Calculated properties

Formula  Space group  System  Theory  Remark  Result  experiment
TaAs (tantalum arsenide)  P6_3/mmc  -  HSE  -  N(E) within ~0.2 eV of E_F 0.258 states/eV per atom; mean carrier speed at the Fermi energy 4.571 10⁵ m/s  -
Mg3Y2Co2  Cmmm  neutral vacancy on the yttrium sublattice (V_{Y}), supercell size: 35 atoms, reference: pure elements  r2SCAN+rVV10  doubtful: it includes the strain energy of another functional's geometry  defect formation energy 1.81 eV  -
Ag2SnSSe2(010)  Cmc2_1  10.9 Å slab  r2SCAN+rVV10  -  electron affinity 4.83 eV  -
CaLa5Au6(001)  Immm  15.7 Å slab  optB88-vdW  doubtful  N(E) within ~0.2 eV of E_F 0.771 states/eV per atom  -
AuAgF6  P312  neutral silver self-interstitial (Ag_{i}), 24-site supercell  DD-PBE0  -  theoretical largest spacing between adjacent energy levels near the Fermi level 0.409 eV; theoretical energy gap between occupied and unoccupied states 0.000 eV; net μ_spin per cell 1 μB; largest local magnetic moment (spin contribution) 0.209 μB  -
Co6Fe3Al2In  Immm  -  MACE-MPA-0 (machine-learned potential)  -  ΔH_f -0.20 eV atom⁻¹  -
Sc4IrCoNi2  R-3m  (11-20) surface, 8.9 Å film  r²SCAN  -  N(E) within ~0.2 eV of E_F 0.617 states/eV per atom  -
Cu2GaAlS4  Fmm2  -  revM06  -  median optical transition energy 9.261 eV  -
Ta2Si (ditantalum silicide)  Pnma  neutral silicon antisite on the tantalum site (Si_{Ta}) (9-fold site), 24-site supercell  AM05  -  N(E) within ~0.4 eV of E_F 0.376 states/eV per atom  -
Sr2NiO3Cl(100)  P4/nmm  7.6 Å slab  r²SCAN  -  total magnetic moment per atom 0.14 μB per atom  -
TaNb2Rh3  P4/mmm  Hf substituting for Ta, 1 in 4  HSEsol  -  N(E) within ~0.4 eV of E_F 0.638 states/eV per atom  -
La2AgBi  P4/mmm  neutral silver antisite on the lanthanum site (Ag_{La}), 32-site supercell  r²SCAN  -  N(E) within ~0.4 eV of E_F 0.764 states/eV per atom  -
BeP2 (beryllium diphosphide)  P4_12_12  (001)-oriented surface, 12.7 Å slab  HSEsol  -  E_vac − E_VBM 5.93 eV  -
FePt2(110)  I4/mmm  9.6 Å slab  HSEsol  -  theoretical band gap 0.00 eV  -
ZrPdIn2  Cmcm  (010) surface, 10.4 Å film  r²SCAN  -  average nearest-neighbor distance 2.768 angstrom; distance between the top and bottom atomic planes of the slab 8.062 angstrom; shortest interatomic distance d_min 2.689 angstrom  -
Mg2GeO4  Fd-3m  Cu substituting for Ge, 12.5% Cu  GGA-PBEsol  -  net μ_spin per cell 3 μB; largest local magnetic moment (spin contribution) 1.017 μB  -
LaYS3 (lanthanum yttrium sulfide)  P2_1/m  -  r²SCAN  -  theoretical band gap 1.27 eV  -
Y2ScZn  P4mm  Lu substituting for Y (next to 1 Sc, 8 Y and 4 Zn), 1 in 16  vdW-DF2  -  N(E) within ~0.4 eV of E_F 1.329 states/eV per atom  -
HgPo (mercury polonide)  P3_121  (10-10)-oriented surface, 13.3 Å slab  GGA-PBEsol  -  theoretical band gap 0.23 eV  -
ZrRu6P4  P-6m2  neutral vacancy on the ruthenium sublattice (V_{Ru}) (4-fold site), 33-site supercell  r2SCAN+D3(BJ)  -  N(E) within ~0.4 eV of E_F 0.421 states/eV per atom  -
TiCr2  Fd-3m  Mo substituting for Cr, 1 in 16  r²SCAN  -  cell length a 6.861 angstrom; average distance from the dopant site to its 6 nearest neighbors 2.482 angstrom; ΔV_atom/V_atom 1.668 %  -
La3BiS2  P-3m1  -  vdW-DF-C09  doubtful: it includes the strain energy of another functional's geometry  ΔH_f -1.89 eV atom⁻¹  -
TlGaF6  R-3  -  r²SCAN  -  theoretical largest spacing between adjacent energy levels near the Fermi level 3.618 eV; theoretical energy gap between occupied and unoccupied states 3.618 eV  -
RbSb(001)  P2_12_12_1  12.7 Å slab  sX-LDA  -  theoretical smallest direct gap 0.966 eV  bulk RbSb (P212121): band gap 0.88 eV